When Sn2Pb3Se2Te3 [R3m] is calculated with r²SCAN+rVV10, the volume per atom is 31.0 Å3/atom.

We ran HSE06 on AgCuAl [I4mm, no. 107] and found that its DOS within ~0.2 eV of EF is 0.178 states/eV per atom and its mean Fermi velocity ⟨vF⟩ is 13.20 10⁵ m/s.